Computed values

compound; system; theory; remark; result
interstitial O near the a-Al2O3/a-In3GaZn2O8 interface; depth 7.3 Å in a-In3GaZn2O8 from interface 2, q = +2: 1 In, 1 O and 1 Zn neighbours, q = -2: 2 In and 2 Zn neighbours; HSE06; "one site in one model; a metastable level; not converged with the cell's size; this method missed its lab check"; "trap energy E_T − E_V for the +2/+1 transition, with respect to the a-In3GaZn2O8 valence band 1.09 eV; trap level (+2/+1) below E_C of a-In3GaZn2O8 1.18 eV; trap energy E_T − E_V for the +2/+1 transition, with respect to the a-Al2O3 valence band 1.55 eV; trap level (+2/+1) below E_C of a-Al2O3 3.89 eV"
interstitial O near the a-HfO2/a-In3GaZn2O8 interface; 5.4 Å from interface 2 in a-In3GaZn2O8, bonded to 2 O for q = +2 and to 2 In + 1 Zn for q = -2; r²SCAN; "one site in one model; one charge is only metastable; the glass itself may hold the carrier; its depth differs with its charge; the same calculation in HSE06 missed its lab check"; "trap energy E_T − E_V for the +2/0 transition, with respect to the a-In3GaZn2O8 valence band -0.09 eV; trap energy E_T − E_V for the +1/0 transition, with respect to the a-In3GaZn2O8 valence band -0.22 eV"